Calculated properties

[DFT-r2SCAN] monoclinic Cs6AlSb3 (P21/m): formation energy = -0.61 eV/atom